First-principles data

HSE run on rutile GeO₂ in P4₂/mnm, gallium atom occupying a germanium lattice site next to a silicon atom occupying a germanium lattice site (Ga_Ge–Si_Ge), charge +1, spin 1, about Cs symmetry, nucleus: O with 2 Ge at 1.98 to 2.01 Å and 1 Ga at 2.10 Å, with the most spin finished: ¹⁷O A-tensor eigenvalue of smallest magnitude = 35.9 MHz, ¹⁷O principal hyperfine coupling constant (middle by magnitude) = 36.6 MHz, largest-magnitude principal value of the ¹⁷O hyperfine tensor = -156 MHz, core-polarization contribution to the ¹⁷O isotropic hyperfine coupling constant = 55.1 MHz
r²SCAN run on an extra Co atom in phosphosilicate glass with one P to eight Si, charge 0, mean over cells (remark: the glass is a bond-switching model) finished: Bader charge of Co in the initial state of the migration = 1.28 e, net spin moment at the initial site of the migration path = 3 Bohr magnetons, first-neighbor distance of Co at the starting point of the migration path = 1.87 Å, distortion energy of the amorphous matrix in the initial state of migration = 6.74 eV
ωB97X-D3(BJ) run on gaseous SiCl2(CH2CH3)2 finished: magnitude of the dipole moment = 2.41 D
LAK on r2SCAN geometries run on amorphous In-Ga-Zn oxide (In:Ga:Zn = 3:2:1), O atom (bonded to 3 In and 1 Ga; 3.10 Å from the defect) at an O vacancy holding one H (charge +1; as H on metal; the missing O was bonded to 4 In; nearest metals In at 2.0 Å, In at 2.2 Å, In at 2.2 Å, In at 2.3 Å and Ga at 3.3 Å) (remark: such values missed their lab check; a learned potential made the glass; the sign means little, as η is near 1) finished: oxygen-17 quadrupolar coupling C_Q = -1.92 MHz
RPBE//r2SCAN+rVV10 run on H-covered 4H-SiC(11-20), neutral N atom on Si's site, 1.07 nm² cell (remark: r2SCAN+rVV10 missed its lab check; includes a rearrangement of the surface; the dopant has lost some of that site's bonds) finished: segregation energy to the first atomic layer from the fifth (negative values favor segregation) = -2.41 eV, segregation energy from the fifth to the second atomic layer (negative if favourable) = -0.70 eV, segregation energy E_seg in the third atomic layer relative to the fifth (negative if favourable) = -0.10 eV, energy of segregation from the 5th to the 4th atomic layer (negative when favoured) = -0.06 eV
optB88-vdW on rev-vdW-DF2 geometries run on bare Ni(111), ordered monolayer of the amine C12H27N (R-NH2 → RNH2*, R = dodecyl), 5.5 molecules per nm², 2 per cell (remark: not checked against measurements; uncertain by about 0.2 μB) finished: Δμ_spin of the ferromagnetic slab (coated − uncoated) = -0.2 μB per molecule
transition-state theory with Eckart tunneling on PW6B95-D3(BJ)//ωB97X-D3(BJ) run on the gas-phase ligand exchange CoCl2 + SiH(CH3)3 → CoHCl + SiCl(CH3)3 (remark: not checked against measurements) finished: log10 rate constant (cm3 molecule-1 s-1, 100 °C, high-P limit) = -20.1, log10 rate constant (cm3 molecule-1 s-1, 200 °C, high-P limit) = -18.7, log10 rate constant (cm3 molecule-1 s-1, 300 °C, high-P limit) = -17.8, log10 rate constant (cm3 molecule-1 s-1, 400 °C, high-P limit) = -17.2
r2SCAN+rVV10 run on AsH₃ on GaN(0001) with the top Ga atoms 75% NH₂- and 25% NH₃-covered, coverage 0.95 × 10¹⁴ cm⁻², molecular state (remark: the slab has an unscreened polarization field) finished: energy cost of deforming the surface to its adsorbed geometry = 0.00 eV, molecular deformation energy on adsorption = 0.00 eV, interaction energy of the deformed adsorbate and surface = -0.22 eV, E_ads,nl (nonlocal dispersion part of the adsorption energy) = -0.13 eV, adsorption-induced change in zero-point energy = 0.03 eV, largest harmonic wavenumber of the adsorbed species = 2199 cm-1